Computed values

According to r2SCAN, SrMg4Ir (Pmma, orthorhombic) has an unscreened Drude plasma energy of 3.52 eV, a minimum unscreened plasma energy over polarizations of 2.70 eV, an energy of the lowest plasmon mode of 10.44 eV, a −ε_1/ε_2 at 633 nm of 0.77, a solar absorptance at zero transmittance of 34 % and a VLT (10 nm film) of 39 %.
At the r2SCAN level, La14ScAl (P4/mmm, tetragonal) shows a bulk modulus B_0 of 27 GPa.
At the r2SCAN level, CaSc2Pd9 (P4/mmm) shows a Re ε_r at 633 nm wavelength of 14 and an imaginary dielectric function ε_2(633 nm) of 18.
According to r2SCAN, YCrRh4Ga2 (P4/mmm) has a Cr–Rh nearest-neighbor distance of 2.61 Å, a Rh–Ga nearest-neighbor distance of 2.61 Å and an Y–Rh nearest-neighbor distance of 2.78 Å.
At the r2SCAN level, ScTiCu4Al2 (I41/amd) shows a reflectivity for light of wavelength 450 nm of 39 %, a reflectivity for light of wavelength 550 nm of 42 %, a reflectivity for light of wavelength 633 nm of 48 % and a reflectivity for light of wavelength 650 nm of 50 %.
At the r2SCAN level, Hf2NiPt (Amm2, orthorhombic) shows a DOS at the Fermi level (SOC included) of 0.52 per eV per atom and an E_coh with spin-orbit coupling of 6.29 eV per atom.
According to r²SCAN+rVV10, V2MoO8 (Cm, monoclinic) has an electron DOS mass m_de of 3.0 m0, a conduction band effective density of states N_c at 300 K of 1.3e+20 cm⁻³, a gap to the next-higher conduction band of 1.27 eV, a hole mass of 2.8 m0, a hole density-of-states effective mass of 4.3 m0 and a valence band effective density of states N_v at 300 K of 2.2e+20 cm⁻³.
According to r²SCAN shifted to the HSE06 gap, Sr2Ta2O7 (C2/m, monoclinic) has a refractive index extrapolated to infinite wavelength of 1.77, an electronic dielectric constant of 3.12, a refractive index at 589 nm of 1.79, a long-wavelength refractive-index anisotropy of 0.043, a birefringence at 589 nm of 0.044 and a reciprocal dispersive power of 43.
At the r2SCAN level, VMoRh2 (Cmmm, orthorhombic) shows a mean atoms-in-molecules (AIM) basin volume for V of 10.0 Å³, a mean atoms-in-molecules (AIM) basin volume for Mo of 13.6 Å³ and a mean atoms-in-molecules (AIM) basin volume for Rh of 16.2 Å³.
At the r2SCAN level, M'-type DyTaO4 shows a bulk modulus B_0 of 165 GPa.
According to r2SCAN, alpha-BaCu4S3 has an electron DOS mass m_de of 0.59 m0, a conduction band effective density of states N_c at 300 K of 1.1e+19 cm⁻³, a gap to the next-higher conduction band of 0.26 eV, a hole mass of 0.63 m0, a hole density-of-states effective mass of 0.91 m0 and a valence band effective density of states N_v at 300 K of 2.2e+19 cm⁻³.
At the r²SCAN+U level, KMgNpCl6 (P-31c, trigonal) shows a magnetization M of 0.4 μB/atom.
According to r2SCAN, La2Pd12Si7 (P-3, trigonal) has a Fermi-level DOS projected onto La 5d orbitals (per eV per La atom) of 0.65, a Fermi-level DOS projected onto La 4f orbitals (per eV per La atom) of 0.061, a Fermi-level DOS projected onto Pd 4d orbitals (per eV per Pd atom) of 0.19 and a Fermi-level DOS projected onto Si 3p orbitals (per eV per Si atom) of 0.35.
At the r2SCAN level, Ca2PtGaO6 (P21/c) shows an absorption cross section per particle volume (C_abs/V) for a small sphere immersed in water, 400 to 700 nm of 3.8 μm²/μm³ and an absorption cross section per particle volume (C_abs/V) for a small sphere immersed in water, 700 to 1350 nm of 3.9 μm²/μm³.
At the r²SCAN shifted to the HSE06 gap + spin-orbit coupling level, Pb(BF4)Br (C2/m) shows a refractive index n along [010] at λ = 589 nm of 1.62, a n at 589 nm along the indicatrix axis 30° from the crystallographic c axis of 1.85 and a refractive index at 589 nm in a direction 48° from the a axis of 1.89.
At the r²SCAN+rVV10 level, Cs3Br2F (Cmcm, orthorhombic) shows a conduction-band effective mass along c of 0.37 m0, an effective electron mass in the a direction of 0.52 m0 and a b-axis electron effective mass of 0.56 m0.